Calculated properties

According to LDA, defect chalcopyrite zinc aluminum selenide (under uniaxial strain of -3% in the [001] direction, other dimensions fixed) (remark: doubtful) has a directional harmonic mean hole mass ⟨1/m_h*⟩⁻¹ of 0.392 m_e.

At the PBE level, Al3GaIn2N6 (Cm) (-1.5% (001) biaxial strain) (remark: doubtful) shows a directional harmonic mean hole mass ⟨1/m_h*⟩⁻¹ of 1.156 m_e.

According to PBE, CaO6SbTa (F-43m) (remark: doubtful) has a directional harmonic mean hole mass ⟨1/m_h*⟩⁻¹ of 1.543 m_e.

According to LAK, cubic double perovskite cesium silver antimony iodide has a directional harmonic mean hole mass ⟨1/m_h*⟩⁻¹ of 0.339 m_e.

According to r2SCAN+rVV10, AlAs3In3Sb (Pmm2) has a directional harmonic mean hole mass ⟨1/m_h*⟩⁻¹ of 0.084 m_e.

At the LDA level, zirconia (P42/nmc) (-4.5% (100) biaxial strain) (remark: doubtful) shows a directional harmonic mean hole mass ⟨1/m_h*⟩⁻¹ of 1.254 m_e.

At the PBE level, Ba2ZrTiO6 (P4/mmm) (+2% biaxial strain in the (001) plane, other dimensions held) (remark: doubtful) shows a directional harmonic mean hole mass ⟨1/m_h*⟩⁻¹ of 1.351 m_e.

According to PBE, Sc3InN4 (Pm-3m) (-0.8% biaxial strain in the (001) plane) has a directional harmonic mean hole mass ⟨1/m_h*⟩⁻¹ of 0.548 m_e, a strain energy per atom of 1.947 meV/atom and an average in-plane stress (tensile positive) of -3.127 GPa.

According to PBE, Hf2MgO6Zn (R3) (remark: doubtful) has a directional harmonic mean hole mass ⟨1/m_h*⟩⁻¹ of 2.243 m_e.

At the MS2 level, Pb2SnI6 (P3m1) (+4.5% biaxial strain in the (0001) plane, other dimensions held) shows a directional harmonic mean hole mass ⟨1/m_h*⟩⁻¹ of 2.041 m_e.

According to r2SCAN+rVV10, CSi11 (C2) has a directional harmonic mean hole mass ⟨1/m_h*⟩⁻¹ of 0.246 m_e.

According to PBE+D3, Al2B2N3P (Pmm2) has a directional harmonic mean hole mass ⟨1/m_h*⟩⁻¹ of 1.339 m_e.

According to vdW-DF-C09, rutile magnesium fluoride (-0.8% strain applied along the [110] axis) has a directional harmonic mean hole mass ⟨1/m_h*⟩⁻¹ of 3.073 m_e, a strain energy per atom of 0.459 meV/atom and an axial stress under uniaxial loading (tensile positive) of -1.626 GPa.

At the PBE+D3(BJ) level, zinc metasilicate (Cm) (remark: doubtful) shows a directional harmonic mean hole mass ⟨1/m_h*⟩⁻¹ of 1.459 m_e.

According to PBEsol, Cd3Zn5S8 (P3m1) has a directional harmonic mean hole mass ⟨1/m_h*⟩⁻¹ of 0.528 m_e.

At the LDA level, MgZn2O3 (C2/m) (+1.6% uniaxial strain along [100]) shows a directional harmonic mean hole mass ⟨1/m_h*⟩⁻¹ of 1.193 m_e, a strain energy per atom of 1.730 meV/atom and an axial stress under uniaxial loading (tensile positive) of 3.637 GPa.